Simulation summary

revPBE run on fcc Ir (Fm-3m), (110) surface, 5.5 Å film finished: density of states within about 0.2 eV of the Fermi level = 1.834 states/eV per atom
DFT-PBEsol run on ZrTa₂C₃ (#164), (10-10) surface plane, 11.0-Å-thick slab finished: density of states within about 0.2 eV of the Fermi level = 0.284 states/eV per atom
optB88-vdW run on 1T-TiSe₂ (#164), isolated sheet, 1L finished: density of states within about 0.2 eV of the Fermi level = 0.282 states/eV per atom
DFT-PBEsol run on LiHg3, (0001) film, about 7 Å thick, with Au for the outermost Hg finished: density of states within about 0.2 eV of the Fermi level = 0.351 states/eV per atom
DFT-PBE run on Hf₂ZrC₃ (#71), (001) surface plane, 5.0-Å-thick slab finished: density of states within about 0.2 eV of the Fermi level = 0.533 states/eV per atom
DFT-PBE run on hcp Cu, (0001) surface plane, 6.4-Å-thick slab finished: density of states within about 0.2 eV of the Fermi level = 0.355 states/eV per atom
DFT-r2SCAN run on TaWMoP₃ (#156) finished: density of states within about 0.2 eV of the Fermi level = 0.420 states/eV per atom
PBE+SOC run on Au (Im-3m), (111) surface, 3.7 Å film finished: density of states within about 0.2 eV of the Fermi level = 0.395 states/eV per atom
DFT-PBEsol run on MgReN2 (P63/mmc), (11-20) surface, 5.8 Å film finished: density of states within about 0.2 eV of the Fermi level = 0.512 states/eV per atom
r²SCAN+SOC run on TaMoCN (#156), (11-20) surface plane, 8.8-Å-thick slab (remark: doubtful) finished: density of states within about 0.2 eV of the Fermi level = 0.346 states/eV per atom
PBE+D3(BJ) run on 1T-PtSSe, isolated sheet, layer count 4 (remark: doubtful) finished: density of states within about 0.2 eV of the Fermi level = 0.163 states/eV per atom
DFT-PBE run on Zr₂BC (#166), (10-10) surface plane, 3.9-Å-thick slab finished: density of states within about 0.2 eV of the Fermi level = 0.365 states/eV per atom